First-principles data

single Zr atom on Se-deficient freestanding monolayer 1T-PtSe2, with a closest pair of Se atoms removed from the top and bottom surfaces | rev-vdW-DF2 on r2SCAN+rVV10 geometries (remark: not checked against measurements; may not be converged; assumes that the spin changes freely; leaving the opening costs more; at its deepest site the atom has taken the place of one Pt, which it pushed off; a lower state that displaces an atom of the sheet isn't counted) | activation energy for penetration of the sheet from its lowest-energy site 1.20 eV
single Mn atom on Se-deficient freestanding monolayer InSe, one Se atom removed from the top surface | HSE06+rVV10 on r2SCAN+rVV10 geometries (remark: not checked against measurements; assumes that the spin changes freely; leaving the opening costs more) | activation energy for penetration of the sheet from its lowest-energy site 0.94 eV
single Sc atom on free-standing monolayer 1H-MoTe2 with one Te of the top layer substituted by O | HSE06+rVV10 on r2SCAN+rVV10 geometries (remark: not checked against measurements; the highest hop lies on one face, not in the crossing; at its deepest site the atom has taken the place of one Mo, which it pushed off) | activation energy for penetration of the sheet from its lowest-energy site 3.84 eV
single Re atom on free-standing monolayer 1H-WSe2 with one Se of the top layer substituted by O | RPBE on r2SCAN+rVV10 geometries (remark: not checked against measurements; leaving the opening costs more; a lower state that displaces an atom of the sheet isn't counted) | activation energy for penetration of the sheet from its lowest-energy site 1.64 eV